Computed values

AlN, Li–S complex (LiAl–SN), charge +1, spin 1, about Cs symmetry; r²SCAN on HSE06 geometries; total net spin on aluminum atoms 0.02 electrons; total net spin on lithium atoms 0.06 electrons; total net spin on nitrogen atoms 1.79 electrons; total net spin on sulfur atoms 0.13 electrons
theta-Al2O3 (C2/m), Hf–vacancy complex (HfAl–VO), charge 0, spin 1/2, on the Al site with 6 O at a mean 1.93 Å and the O site with 3 Al at a mean 1.79 Å, about Cs symmetry; DD-PBE0 on HSE06 geometries; total net spin on aluminum atoms 0.28 electrons; total net spin on hafnium atoms 0.48 electrons; total net spin on oxygen atoms 0.23 electrons